First-principles data

V5Te4 (I4/m), +1.5% shear strain between [001] and [110] by DFT-r2SCAN (remark: doubtful: the cells may be in different spin or electronic states, so their differences needn't come from the stated change) -> density of electronic states g(E) within roughly 0.2 eV on either side of the Fermi level 0.413 states/eV per atom, spin polarization ratio near the Fermi energy -17.97 %, largest local spin magnetic moment μ_spin 1.674 μ_B